r2SCAN+U run on Ba2MgTiO5 (Ima2) finished: density = 5.26 g/cm³, energy above competing phases = 122 meV/atom
r²SCAN run on 3R-CaGe2 finished: net magnetic moment = 0.00 μB per atom